{"compound": "CdKFr2F6", "space_group": "No. 87", "system": "neutral missing F atom (V_F) (site 1 of 2), 30-atom supercell", "method": "DFT (r2SCAN)", "remark": "doubtful: a label or description may not fit the structure that was computed", "density of states within about 0.4 eV of the Fermi level [states/eV per atom]": 0.523}
{"compound": "breyite (CaSiO3)", "system": "Sc atom occupying a Ca lattice site (Sc_Ca) (site 1 of 3), 1/6 substitution", "method": "DFT (r2SCAN)", "substitution energy [eV]": 1.73}
{"compound": "TiTa2NbMo4", "space_group": "R-3m", "system": "(11-20) surface, 6.8 Å film", "method": "hybrid DFT (HSE06)", "density of states within about 0.2 eV of the Fermi level [states/eV per atom]": 0.805}
{"compound": "TiZnSiO5", "space_group": "No. 9", "system": "Bi atom occupying a Si lattice site (Bi_Si), 1/4 substitution", "method": "DFT (LDA)", "net spin moment of the cell [μB]": 1, "largest spin moment on one atom [μB]": 0.166}